| compound | symmetry | case | functional | remark | formation energy [eV per atom] |
|---|---|---|---|---|---|
| trigonal Ag3PrBi2 | #164 | - | MACE-MPA-0 (machine-learned potential) | - | -0.24 |
| monoclinic Cr5Te8 | - | - | r²SCAN | - | -0.45 |
| cubic SbS2 | #205 | - | DFT-LDA | doubtful: it includes the strain energy of another functional's geometry | -0.10 |
| trigonal AlGaN2 | #156 | P3m1 order with 38% unlike pairs | r2SCAN+D3(BJ) | doubtful: it includes the strain energy of another functional's geometry | -1.22 |
| tetragonal Zr2MoAg | #123 | - | N12 | - | -0.07 |
| trigonal Nb3S5Se | #156 | - | DFT-LDA | doubtful: it includes the strain energy of another functional's geometry | -1.26 |
| tetragonal Ca2SbH | #129 | - | r²SCAN | - | -1.04 |
| ZnS2C2Se6F6 | R-3 | - | SevenNet-0 (machine-learned potential) | doubtful: it includes the strain energy of another functional's geometry | -0.66 |
| cubic NbCo4Pt | #216 | - | r²SCAN | doubtful | -0.23 |
| tetragonal BaMg2Cd3 | #123 | - | r2SCAN+rVV10 | - | -0.16 |
| triclinic C6H17AsN2O5 | #2 | - | r²SCAN | doubtful: it includes the strain energy of another functional's geometry | -0.49 |
| orthorhombic MnWCr4 | #51 | - | GGA-PBEsol | - | 0.13 |
| orthorhombic Ca2RuCoSn4 | #38 | - | MACE-MPA-0 (machine-learned potential) | - | -0.39 |
| monoclinic Ti4Se3S | #5 | - | HSE | - | -1.34 |
| trigonal HfTiAsSb | #156 | P3m1 order with 38% unlike pairs | rev-vdW-DF2 | doubtful: it includes the strain energy of another functional's geometry | -0.74 |
| orthorhombic Y3NbO7 | #63 | - | MACE-MPA-0 (machine-learned potential) | - | -3.43 |
| orthorhombic BaAg2MnO4 | #23 | - | GGA-PBEsol | - | -1.33 |
| tetragonal CuZrP2 | #129 | - | HSE | doubtful: it includes the strain energy of another functional's geometry | -0.88 |
| tetragonal MoPt4 | #139 | - | GGA-PBEsol | - | -0.21 |
| rhombohedral CdSiH6 | #148 | - | GGA-PBEsol | - | 0.19 |
| In6AlSb7 | R3m | - | PBEsol+D3(BJ) | doubtful: it includes the strain energy of another functional's geometry | 0.02 |
| rhombohedral Ba2PdSe | #166 | - | GGA-PBEsol | - | -1.13 |
| monoclinic PdAuAg2Sn6 | #3 | - | mBEEF | doubtful: it includes the strain energy of another functional's geometry | -0.10 |
| BeNi2Si | P4/mmm | - | HSE | - | -0.46 |
| Mg4In3Ga | P4/mmm | - | PBEsol+D3(BJ) | - | -0.15 |
| tetragonal IrNi6Au | #123 | - | GGA-PBEsol | - | 0.04 |
| RuFeNi4 | Pmmm | - | MS-PBEl | doubtful: it includes the strain energy of another functional's geometry | 0.03 |
| tetragonal K2CaH4 | #139 | - | DFT-LDA | doubtful: it includes the strain energy of another functional's geometry | -0.44 |
| rhombohedral ZnAl4As4Se | #160 | - | MS2 | doubtful: it includes the strain energy of another functional's geometry | -0.61 |
| Zr4HgC2Bi | P-6m2 | - | HSE | doubtful: it includes the strain energy of another functional's geometry | -0.77 |
| orthorhombic Ca2HgO3 | #71 | - | HSE | - | -2.05 |
| tetragonal Rb3OsO4 | #139 | - | GGA-PBEsol | - | -1.37 |